We ran GGA-PBEsol on the band of the O-H stretch of weakly hydrogen-bonded OH bonded to Si (the higher in wavenumber of 2 such; 3 modes per cell) at the reacting site before the step O-H* + HfI4 → O-HfI3* + HI on α-cristobalite SiO2(101) with 4.9 single silanols per nm² (1.6 nm² cell) (remark: such values missed their lab check in r2SCAN+rVV10) and found that its harmonic band position averaged over modes with intensities as weights is 3588 cm⁻¹.